First-principles data

Within r²SCAN, monoclinic Sc$_5$Nb$_2$O$_{12}$ [C2/m] ((100)-plane biaxial strain: -1%) is found to have a lowest zone-center optical phonon frequency (negative if imaginary) of 98.15 cm-1. Within PET-MAD-S 1.6 (machine-learned potential), monoclinic In$_2$Ge$_2$ScGaS$_6$ [C2] is found to have a lowest zone-center optical phonon frequency (negative if imaginary) of -126.9 cm-1. tetragonal HfZrMoRh [P4mm] (pressure: 6 GPa) was studied in r²SCAN, where its lowest zone-center optical phonon frequency (negative if imaginary) equals 96.98 cm-1. 1T-SnSe2 [P-3m1] (+0.75% uniaxial strain along [1-100]) was studied in rVV10, where its lowest zone-center optical phonon frequency (negative if imaginary) equals 118.1 cm-1. orthorhombic Ti$_2$MoWGe$_4$Si$_4$ [C222] was studied in r²SCAN, where its lowest zone-center optical phonon frequency (negative if imaginary) equals 102.0 cm-1. Within PET-OMAD-S (machine-learned potential), CdZnSeTe [I212121] (at 8 GPa) is found to have a lowest zone-center optical phonon frequency (negative if imaginary) of 13.63 cm-1. cubic IrPSe [P2$_1$3] was studied in HSEsol+SOC, where its lowest zone-center optical phonon frequency (negative if imaginary) equals 134.9 cm-1. rhombohedral ScAgSeTe [R$\bar{3}$m] was studied in GGA-PBEsol, where its lowest zone-center optical phonon frequency (negative if imaginary) equals 56.06 cm-1.